DFT results

Task: estimate the RPBE//rev-vdW-DF2 result for Br atom adsorbed on the Si-terminated NbSi2(10-12) surface (remark: the same calculation in rev-vdW-DF2 missed its lab check).
Answer: adsorption energy (negative if bound) -2.73 eV and formation energy (against HBr(g) and H2(g)) -1.14 eV

Q: What does optB88-vdW//rev-vdW-DF2 give for Al(CH3)3 adsorbed on Al-terminated θ-CuAl2(001) precovered with 1.6 hfac per nm² (1.83 nm² cell, hfac: hexafluoroacetylacetonate) (remark: the same calculation in rev-vdW-DF2 missed its lab check on clean surfaces; the surface itself rearranges)?
A: The adsorption energy (negative if bound) is -0.97 eV.

Q: What does ωB97M-V//r2SCAN+rVV10 give for HCl adsorbed on fluorinated bixbyite Y2O3(111), with 3.1 bridging F per nm² (coverage 0.52 per nm², intact) (remark: not checked against measurements; at best metastable, as a reacted form is lower in r2SCAN+rVV10)?
A: The adsorption energy (negative if bound) is -0.40 eV.

Q: What does r2SCAN+rVV10//rev-vdW-DF2 give for Al(CH3)I2 on Al/Sc-terminated Al3Sc(111) (remark: the same calculation in rev-vdW-DF2 missed its lab check)?
A: The adsorption energy (negative if bound) is -2.26 eV and the formation energy (against Al(s), CH4(g), HI(g) and H2(g)) is -3.59 eV.

Q: What does vdW-DF2 give for H2 on clean TiN(100) (coverage 0.86 per nm², intact) (remark: the same calculation in r2SCAN+rVV10 missed its lab check)?
A: The adsorption energy (negative if bound) is -0.09 eV.

Task: estimate the optB88-vdW//rev-vdW-DF2 result for PtF5 adsorbed on Si-terminated PtSi(011) (axes b < a < c) (remark: the same calculation in rev-vdW-DF2 missed its lab check; some starts fell apart, so it may be short-lived).
Answer: adsorption energy (negative if bound) -6.52 eV and formation energy (against Pt(s), HF(g) and H2(g)) 1.03 eV

Task: estimate the r2SCAN+rVV10 result for SiMe(NMe2)3 adsorbed on bare Cu(111) (coverage 1.14 per nm², intact) (remark: this method missed its lab check).
Answer: adsorption energy (negative if bound) -1.00 eV

Task: estimate the r2SCAN+rVV10 result for pyridine adsorbed on amorphous Al2O3 with 7.2 F per nm² (coverage 0.90 per nm², intact) (remark: not checked against measurements; one small patch, and a learned potential made the glass; the surface is metastable, as it has a lower form).
Answer: adsorption energy (negative if bound) -2.07 eV

Task: estimate the optB88-vdW//rev-vdW-DF2 result for O2 adsorbed on Rh(111) precovered with 6.0 Cl per nm² (1.01 nm² cell) (remark: the same calculation in rev-vdW-DF2 missed its lab check on clean surfaces).
Answer: adsorption energy (negative if bound) -1.34 eV

Q: What does r2SCAN+rVV10//rev-vdW-DF2 give for Cl* on Ru(0001) with 7.9 pre-adsorbed Cl* per nm² (1.02 nm² cell) (remark: the same calculation in rev-vdW-DF2 missed its lab check on clean surfaces)?
A: The adsorption energy (negative if bound) is -2.60 eV and the change in adsorption energy from the clean surface (positive if weaker) is 1.60 eV.

Q: What does HSE06-D3//r2SCAN+rVV10 give for adsorbed SnCl4 on amorphous HfO2 at an OH coverage of 6.7 groups per nm² (coverage 0.84 per nm², intact) (remark: not checked against measurements; one small patch, and a learned potential made the glass)?
A: The adsorption energy (negative if bound) is -2.29 eV.

Q: What does rev-vdW-DF2//r2SCAN+rVV10 give for NEt3 adsorbed on Si(100)-(2×1), with one Cl on each dimer atom (coverage 0.85 per nm², intact) (remark: not checked against measurements)?
A: The adsorption energy (negative if bound) is -0.40 eV.

Q: What does rev-vdW-DF2 give for SiBr4 adsorbed on bare Ir(111) (coverage 0.98 per nm², intact) (remark: the same calculation in r2SCAN+rVV10 missed its lab check; at best metastable, as a reacted form is lower in r2SCAN+rVV10)?
A: The adsorption energy (negative if bound) is -1.81 eV.

Q: What does vdW-DF2 give for Zr(NMe2)4 adsorbed on bare Mo(110) (coverage 0.89 per nm², intact) (remark: the same calculation in r2SCAN+rVV10 missed its lab check)?
A: The adsorption energy (negative if bound) is -1.92 eV.

Task: estimate the HSE06-D3//r2SCAN+rVV10 result for atomic O adsorbed on amorphous Si3N4 with 4.3 NH2 and 4.3 NH per nm² (coverage 0.86 per nm²) (remark: not checked against measurements; one small patch, and a learned potential made the glass; the surface is metastable, as it has a lower form; a bond of the surface opens).
Answer: adsorption energy (negative if bound) -3.33 eV and adsorption energy (against half a free O2 molecule) -0.62 eV

Task: estimate the RPA+rSE@PBEsol//r2SCAN+rVV10 result for AlCl3 adsorbed on amorphous SiO2 with 4.1 Si-CH3 per nm² (coverage 0.69 per nm², intact) (remark: not checked against measurements; one small patch, and a learned potential made the glass; counts from the monomer, though the vapour can be largely dimers).
Answer: adsorption energy (negative if bound) -1.25 eV

Q: What does r2SCAN+rVV10 give for BCl3 on clean In0.5Ga0.5As(110) (coverage 0.69 per nm², intact) (remark: this method missed its lab check; the alloy is an ordered stand-in)?
A: The adsorption energy (negative if bound) is -1.22 eV.

Q: What does optB88-vdW//rev-vdW-DF2 give for SiBrI3 adsorbed on Si-terminated C54-TiSi2(111) (remark: the same calculation in rev-vdW-DF2 missed its lab check)?
A: The adsorption energy (negative if bound) is -0.84 eV and the formation energy (against HBr(g), SiH4(g), HI(g) and H2(g)) is -3.66 eV.

Task: estimate the r2SCAN+rVV10 result for SiH2(NEt2)2 adsorbed on bare NiSi(010), in the setting Pnma, whose b is the shortest axis (coverage 0.44 per nm², intact) (remark: not checked against measurements; the thin slab distorts; the surface is metastable, as it has a lower form).
Answer: adsorption energy (negative if bound) -2.60 eV

Q: What does HSE06-D3//r2SCAN+rVV10 give for bare Ge(111)-(2×2) with adatoms and rest atoms, with adsorbed SiCl4 (coverage 0.60 per nm², intact) (remark: the same calculation in r2SCAN+rVV10 missed its lab check; at best metastable, as a reacted form is lower in r2SCAN+rVV10)?
A: The adsorption energy (negative if bound) is -0.67 eV.

Q: What does ωB97M-V//r2SCAN+rVV10 give for atomic Cl adsorbed on hydroxylated tetragonal SrTiO3(001), SrO-ended, with 3.3 OH that bridge two Sr and 3.3 lattice OH per nm² (coverage 0.83 per nm²) (remark: not checked against measurements; the real surface's reconstruction is left out; the surface is metastable, as it has a lower form; a bond of the surface opens)?
A: The adsorption energy (negative if bound) is -1.41 eV and the adsorption energy (against half a free Cl2 molecule) is -0.16 eV.

Q: What does r2SCAN+rVV10//rev-vdW-DF2 give for Al(CH3CH(CH2)CH3)2(CH2CHCH2) adsorbed on Al/Co-terminated CoAl(110) (remark: the same calculation in rev-vdW-DF2 missed its lab check; a bond is so stretched that an adsorbate may be little more than its pieces; the program warned about an electronic state; some starts fell apart, so it may be short-lived; the slab's lower magnetic state isn't used)?
A: The adsorption energy (negative if bound) is -3.45 eV and the formation energy (against Al(s), CH4(g) and H2(g)) is 6.00 eV.

Q: What does optB88-vdW//rev-vdW-DF2 give for CH3CHO on CsCl-type RuSi(110) terminated by both Ru and Si (remark: the same calculation in rev-vdW-DF2 missed its lab check)?
A: The adsorption energy (negative if bound) is -0.85 eV and the formation energy (against CH4(g), H2O(g) and H2(g)) is 1.63 eV.

Q: What does RPBE-D3//r2SCAN+rVV10 give for Ti(OiPr)4 adsorbed on bare β-Ga2O3(010) (coverage 0.49 per nm², intact) (remark: not checked against measurements; the surface is metastable, as it has a lower form)?
A: The adsorption energy (negative if bound) is -3.65 eV.